[HSE] Ag6GaAl (space group P4/mmm), neutral Ag-on-Al antisite, 32-atom cell, from the pure elements (remark: doubtful: it includes the strain energy of another functional's geometry): ΔEf = 0.08 eV
[rMS-RPBEl] TaNbPd (space group P4/nmm), neutral Nb-on-Ta antisite, 24-atom cell, from the pure elements (remark: doubtful: it includes the strain energy of another functional's geometry): ΔEf = 0.09 eV